First-principles data

We ran DFT-r2SCAN on SnMo$_6$Ge (Pm$\bar{3}$, No. 200) and found that its density is 10.04 g/cm³, its mean distance to the nearest neighbour is 2.536 Å, its lattice constant a is 5.024 Å, its mean distance from Ge to its 12 nearest neighbours is 2.794 Å and its mean distance from Sn to its 12 nearest neighbours is 2.824 Å.
When InGeS (R-3m) is calculated with rVV10, the lowest optical phonon at the zone centre (negative if imaginary) is 40.91 cm⁻¹.
We ran DFT-PBEsol on K2Zn2STe2 (C2/m) and found that its volume is 29.0 Å³ per atom.
When Pt$_4$Ti$_3$ (I4/mmm, No. 139) (-1.6% strain applied along the [100] axis) is calculated with DFT-r2SCAN, the volume is 15.9 Å³ per atom.
We ran LAK on PtRb$_2$ (Fm$\bar{3}$m, No. 225) and found that its electron effective mass is 0.62 electron masses.
We ran DFT-r2SCAN on BaCa3Sn8 (R32) (remark: without LO-TO splitting) and found that its highest zone-center phonon is 182 cm⁻¹.
We ran DFT-PBEsol on InGaPSb (P3m1) (+2.25% shear strain between [0001] and [1-100]) (remark: without LO-TO splitting) and found that its highest zone-center phonon is 327 cm⁻¹.
When TaCo2Al (Fm-3m) (-2.25% uniaxial strain along [110], other dimensions held) is calculated with PBEsol+SOC, the magnetic moment is 0.47 μB per atom. In experiments on unstrained TaCo2Al (L2_1, Fm-3m), the saturation moment per atom is 0.375 μB.
We ran DFT-PBEsol on TlBaLiSb$_2$ (I$\bar{4}$m2, No. 119) and found that its elastic constant C33 is 67.67 GPa, its elastic constant C44 is 5.39 GPa, its Poisson's ratio (Hill average) is 0.365, its longitudinal speed of sound in a polycrystal is 2.733 km/s, its transverse speed of sound in a polycrystal is 1.260 km/s and its elastic Debye temperature is 136.1 K.
When Zn$_3$MgO$_4$ (I$\bar{4}$2m, No. 121) (+1% strain applied along the [100] axis) is calculated with DFT-r2SCAN, the volume is 11.9 Å³ per atom.
We ran PET-OMat-S (machine-learned potential) on Ca2SF2 (P-3m1) (+3% shear strain between [0001] and [1-100]) (remark: without LO-TO splitting) and found that its highest zone-center phonon is 319 cm⁻¹.
When RuCa$_4$ (Pm$\bar{3}$m, No. 221) is calculated with HISS, the volume is 34.9 Å³ per atom.
We ran DFT-r2SCAN on CdCu$_3$ (Pm$\bar{3}$m, No. 221) and found that its theoretical band gap is 0.00 eV.
We ran DFT-r2SCAN on Cu$_4$PtCa (P$\bar{6}$m2, No. 187) and found that its phonon-limited resistivity at 300 K is 8.6 μΩ cm.
When Pb$_4$Rb$_3$CsI$_{12}$ (Pm, No. 6) is calculated with DFT-r2SCAN, the mean electronic relative permittivity is 4.381 and the long-wavelength refractive index (mean over directions) is 2.093.
When CV$_2$ (P$\bar{3}$m1, No. 164) (+3% strain applied along the [0001] axis) is calculated with HSE12, the lowest optical phonon at the zone centre (negative if imaginary) is 177.0 cm⁻¹.
When SnHgCuAgTe$_4$ (I$\bar{4}$, No. 82) (P = 8 GPa) is calculated with HSE12s, the theoretical smallest direct gap is 0.565 eV.
We ran DFT-HSE06 on Zn$_2$AuMgSe$_4$ (I$\bar{4}$2m, No. 121) (biaxial ε$_∥$ = +2.4%, (001) plane) and found that its lowest optical phonon at the zone centre (negative if imaginary) is 39.47 cm⁻¹.
We ran DFT-PBEsol on VNbGe4 (C2/m, no. 12) and found that its lowest optical phonon at the zone centre (negative if imaginary) is 130.7 cm⁻¹.
We ran DFT-PBEsol on ZrNi2Cu (I-4m2) and found that its phonon-limited resistivity at 300 K is 8.4 μΩ cm.
We ran HSE06+D3(BJ) on AsOBr (P4/nmm, No. 129) and found that its volume is 16.8 Å³ per atom.
We ran DFT-r2SCAN on Cu$_4$Ti$_3$ (I4/mmm, No. 139) (biaxial ε$_∥$ = +2%, (001) plane) and found that its magnetic moment is 0.06 μB per atom.
We ran DFT-HSE06 on Sc2CrN3 (I4/mmm) (on the lattice of Sc2TiN3) and found that its lowest optical phonon at the zone centre (negative if imaginary) is 162.7 cm⁻¹.
When O1-NiO$_2$ (P$\bar{3}$m1, No. 164) is calculated with r²SCAN+rVV10, the volume is 9.5 Å³ per atom.
When CdZn2HgSe3Te (Cm) is calculated with DFT-PBEsol, the volume is 26.7 Å³ per atom.
When MgCd2Hg2Se5 (I-4m2) is calculated with MACE-MPA-0 (machine-learned potential), the bulk modulus is 39 GPa.
We ran r²SCAN+rVV10 on Pb$_3$Mg$_2$S$_5$ (R$\bar{3}$m, No. 166) (-1% strain applied along the [1$\bar{1}$00] axis) and found that its energy relative to the unstrained cell is 0.511 meV/atom and its uniaxial stress, positive in tension is -0.723 GPa.
We ran DFT-PBEsol on Zn$_2$Hg$_2$MgSe$_5$ (I$\bar{4}$m2, No. 119) and found that its formation energy is -0.57 eV per atom.
When CuAu-I ordered InGaAs2 (P-4m2) (+3% uniaxial strain along [001]) is calculated with PET-OMat-S+D3(BJ) (machine-learned potential), the lowest optical phonon at the zone centre (negative if imaginary) is 50.36 cm⁻¹, the mean lattice thermal conductivity at 300 K is 16.50 W/(m K), the lattice thermal conductivity across the c axis at 300 K is 16.58 W/(m K), the lattice thermal conductivity along the c axis at 300 K is 16.32 W/(m K) and the mean lattice thermal conductivity at 300 K with a single isotope of each element is 16.57 W/(m K). In the lab, unstrained In0.5Ga0.5As (alloy, F-43m) shows a thermal conductivity of 0.05 W/(cm K), or 5 W/(m K) (polycrystal, lattice part, minimum of the alloy series).
When Ga$_5$P$_3$As$_2$ (Imm2, No. 44) is calculated with DFT-r2SCAN, the volume is 21.2 Å³ per atom.
When MgPb5 (P-62m) is calculated with SevenNet-0 (machine-learned potential) (remark: without LO-TO splitting), the highest zone-center phonon is 101 cm⁻¹.
We ran DFT-r2SCAN on CuCs$_2$Cl (Cmcm, No. 63) and found that its volume is 42.2 Å³ per atom.